Computed values

gaseous YCl2(NiPr2), name: dichloro(diisopropylamido)yttrium by ωB97M-V without VV10//ωB97X-D3(BJ) (remark: not checked against measurements) → static electronic polarizability (α_xx + α_yy + α_zz)/3 22.0 Å³
gaseous MnCp(CO)2(CNMe), name: dicarbonyl(cyclopentadienyl)(methyl isocyanide)manganese by ωB97M-V without VV10//ωB97X-D3(BJ) (remark: not checked against measurements) → static electronic polarizability (α_xx + α_yy + α_zz)/3 21.3 Å³
gaseous IrCp(vtms)(CO), name: carbonyl(cyclopentadienyl)(vinyltrimethylsilane)iridium by ωB97M-V without VV10//ωB97X-D3(BJ) (remark: not checked against measurements) → static electronic polarizability (α_xx + α_yy + α_zz)/3 27.7 Å³
gaseous Ge(dmae)2, name: bis(2-dimethylaminoethoxo)germanium by ωB97M-V without VV10//ωB97X-D3(BJ) (remark: not checked against measurements) → static electronic polarizability (α_xx + α_yy + α_zz)/3 23.8 Å³